First-principles data

1. CsSnI2Br perovskite (space group P4/mmm): r²SCAN+rVV10 principal EFG component V_zz at the I site 36.4 ×10²¹ V/m², I-site field-gradient asymmetry parameter 0.05, abs(C_Q) for I 606 MHz, highest NQR transition frequency for I 182 MHz, principal EFG component V_zz at the Br site 25.6 ×10²¹ V/m², Br-site field-gradient asymmetry parameter 0.00
2. MgPd4Sb2 (space group P4/mmm): r2SCAN meta-GGA formation energy from the elements -0.47 eV atom⁻¹
3. ordered Hg0.5Cd0.5Te (space group Pbcn): r²SCAN+rVV10 bulk/shear modulus ratio 2.31, P-wave velocity V_P 2.16 km/s, sound velocity v_T (shear mode) 1.13 km/s, average elastic wave velocity v_m 1.27 km/s, Debye temperature θ_D 117 K, minimum phonon thermal conductivity 0.24 W/(m K)
4. Cu12Au3Ga (space group P4/mmm): r2SCAN meta-GGA volume-normalized absorption cross section of a small nanosphere in water (400–700 nm) 26 μm²/μm³, volume-normalized absorption cross section of a small nanosphere in water (700–1350 nm) 1.5 μm²/μm³
5. NaCaAs (space group F-43m): r²SCAN+rVV10 formation energy from the elements -1.04 eV atom⁻¹
6. CaLa2FeO6 (space group C2/m): r²SCAN+U compression modulus 133 GPa
7. BaPb4Cl10 (space group R-3m): r²SCAN+rVV10 distance to the convex hull 34 meV atom⁻¹, E_coh 3.59 eV atom⁻¹, calculated density 5.06 g/cc, ΔH_f (incl. SOC) -1.654 eV atom⁻¹
8. LiClO4·3H2O (space group P63mc): r²SCAN+rVV10 shifted to the HSE06 gap real part of the refractive index at 589 nm with the electric field perpendicular to c 1.56, refractive index along the c axis at 589 nm 1.52; vs experiment: refractive index = 1.4832 (hexagonal, single crystal, at 589 nm, in the basal plane, 298 K), refractive index = 1.44 (hexagonal, at 532 nm, along c)